* Ag2CuSn in P-6m2, no. 187, at 12 GPa: r²SCAN volume change -9.939 %
* Ba2O6TiZr in P4/mmm, no. 123, at 4 GPa: LDA volume change -2.076 %
* Hg2AsF in R3m, at 2 GPa: GGA-PBE volume change -8.242 %
* O5SbTa in I4mm, no. 107, at 2.5 GPa: GGA-PBE volume change -2.096 %